Calculated properties

cubic Co$_3$Cu (Pm-3m); MACE-MPA-0 (machine-learned potential); Hill-averaged shear modulus G$_H$ 88.85 GPa; Hill-averaged Young's modulus 229.7 GPa; highest Gamma-point phonon wavenumber of the calculated cell 239.9 cm⁻¹; mixing energy relative to Cu and Co in the Fm-3m structure 124.4 meV/atom; isotropic Poisson ratio (VRH) 0.293; isotropic aggregate V$_P$ 5.828 km/s
cubic SrCaTi$_2$O$_6$ (Fm-3m); DFT-LDA; Hill-averaged shear modulus G$_H$ 126.6 GPa; Hill-averaged Young's modulus 315.0 GPa; isotropic Poisson ratio (VRH) 0.244; isotropic aggregate V$_P$ 8.925 km/s; shear sound speed (polycrystalline) 5.194 km/s; Debye temperature from elastic wave velocities 764.5 K
trigonal Al$_5$InN$_6$ (P31m); DFT (PBE); Hill-averaged shear modulus G$_H$ 106.3 GPa; Hill-averaged Young's modulus 266.5 GPa; mixing enthalpy with respect to P63mc InN and P63mc AlN 23.27 meV/atom; isotropic Poisson ratio (VRH) 0.253; estimated Vickers hardness (empirical correlation) 16.05 GPa; isotropic aggregate V$_P$ 8.915 km/s
CoNiSi4 (P4/mmm); r2SCAN meta-GGA; Hill-averaged shear modulus G$_H$ 96.46 GPa; Hill-averaged Young's modulus 247.3 GPa; mixing enthalpy with respect to Fm-3m NiSi$_2$ and Fm-3m CoSi$_2$ -49.91 meV/atom
triclinic SnCSi$_{22}$ (P1); GFN1-xTB (tight binding); Hill-averaged shear modulus G$_H$ 47.69 GPa; Hill-averaged Young's modulus 121.7 GPa; highest Gamma-point phonon wavenumber of the calculated cell 491.6 cm⁻¹; mixing enthalpy with respect to C2 SnSi$_{11}$ and C2 CSi$_{11}$ 4.172 meV/atom; isotropic Poisson ratio (VRH) 0.275; estimated Vickers hardness (empirical correlation) 7.201 GPa
hexagonal TiSiC$_2$ (P6$_3$mc); SevenNet-0 (machine-learned potential); Hill-averaged shear modulus G$_H$ 68.00 GPa; Hill-averaged Young's modulus 182.5 GPa; stiffness matrix element C11 319.2 GPa; stiffness matrix element C12 161.3 GPa; stiffness matrix element C13 143.5 GPa; stiffness matrix element C33 228.8 GPa
monoclinic Cd$_4$S$_2$SeTe (Cm); PET-OMat-S+D3(BJ) (machine-learned potential); Hill-averaged shear modulus G$_H$ 13.50 GPa; Hill-averaged Young's modulus 37.13 GPa; isotropic Poisson ratio (VRH) 0.376; isotropic aggregate V$_P$ 3.579 km/s; shear sound speed (polycrystalline) 1.598 km/s; Debye temperature from elastic wave velocities 176.2 K
MgSiAsP (I212121); PET-OMat-S (machine-learned potential); Hill-averaged shear modulus G$_H$ 30.95 GPa; Hill-averaged Young's modulus 79.94 GPa; highest Gamma-point phonon wavenumber of the calculated cell 445.2 cm⁻¹; mixing enthalpy with respect to I-42d MgSiP$_2$ and I-42d MgSiAs$_2$ 4.736 meV/atom; isotropic Poisson ratio (VRH) 0.292; isotropic aggregate V$_P$ 6.011 km/s
orthorhombic Fe$_4$CoNi$_3$ (Cmmm); PET-OMat-S (machine-learned potential); Hill-averaged shear modulus G$_H$ 70.08 GPa; Hill-averaged Young's modulus 183.5 GPa; isotropic Poisson ratio (VRH) 0.309
orthorhombic Sc$_2$Hf$_5$ZrN$_2$ (Amm2); PET-OMat-S (machine-learned potential); Hill-averaged shear modulus G$_H$ 63.49 GPa; Hill-averaged Young's modulus 159.6 GPa; highest Gamma-point phonon wavenumber of the calculated cell 573.3 cm⁻¹; mixing enthalpy with respect to Cmcm ScZr$_3$N and Cmcm ScHf$_3$N -5.819 meV/atom; isotropic Poisson ratio (VRH) 0.257; isotropic aggregate V$_P$ 4.448 km/s
BaSrHf2O6 (Amm2); MACE-MPA-0 (machine-learned potential); Hill-averaged shear modulus G$_H$ 91.30 GPa; Hill-averaged Young's modulus 226.9 GPa; highest Gamma-point phonon wavenumber of the calculated cell 760.3 cm⁻¹; isotropic Poisson ratio (VRH) 0.242; isotropic aggregate V$_P$ 5.881 km/s; shear sound speed (polycrystalline) 3.429 km/s
zinc-blende CdSe (F-43m); Stillinger-Weber (force field); Hill-averaged shear modulus G$_H$ 31.25 GPa; Hill-averaged Young's modulus 78.48 GPa; stiffness matrix element C11 87.50 GPa; stiffness matrix element C12 36.53 GPa; stiffness matrix element C44 35.82 GPa; vs expt.: CdSe (F-43m): Young's modulus 53 GPa (film, on GaSb (211)B substrate, nanoindentation); CdSe (P63mc): shear modulus 15.3 GPa
tetragonal Co$_2$ZnSn (P4/mmm); MACE-MPA-0 (machine-learned potential); Hill-averaged shear modulus G$_H$ 60.88 GPa; Hill-averaged Young's modulus 160.8 GPa; stiffness matrix element C11 196.1 GPa; stiffness matrix element C12 129.9 GPa; stiffness matrix element C13 120.9 GPa; stiffness matrix element C33 209.2 GPa
triclinic Zn$_2$CdSSe$_2$ (P1); MACE-MPA-0 (machine-learned potential); Hill-averaged shear modulus G$_H$ 21.63 GPa; Hill-averaged Young's modulus 57.10 GPa; highest Gamma-point phonon wavenumber of the calculated cell 270.6 cm⁻¹; mixing enthalpy with respect to R3 Cd$_3$SSe$_2$ and R3 Zn$_3$SSe$_2$ 10.06 meV/atom; isotropic Poisson ratio (VRH) 0.320; isotropic aggregate V$_P$ 4.085 km/s
cubic Cs$_4$SnPb$_3$I$_{12}$ (Im-3m); PET-MAD-S 1.6 (machine-learned potential); Hill-averaged shear modulus G$_H$ 7.32 GPa; Hill-averaged Young's modulus 18.94 GPa; highest Gamma-point phonon wavenumber of the calculated cell 126.1 cm⁻¹
rhombohedral Cs$_3$RbAu$_7$Sn$_2$ (R3m); PET-OMat-S (machine-learned potential); Hill-averaged shear modulus G$_H$ 11.07 GPa; Hill-averaged Young's modulus 29.78 GPa; highest Gamma-point phonon wavenumber of the calculated cell 163.6 cm⁻¹; mixing enthalpy with respect to R-3m Cs$_4$Au$_7$Sn$_2$ and R-3m Rb$_4$Au$_7$Sn$_2$ 1.318 meV/atom; isotropic Poisson ratio (VRH) 0.345; isotropic aggregate V$_P$ 2.389 km/s